First-principles data

MACE-MPA-0 (machine-learned potential) run on orthorhombic AgAu3Al2 (Amm2) (remark: doubtful: the cell and its end members may not have kept one structure) finished: enthalpy of mixing ΔH_mix from the I4/mmm end members Au2Al and Ag2Al = -17.12 meV/atom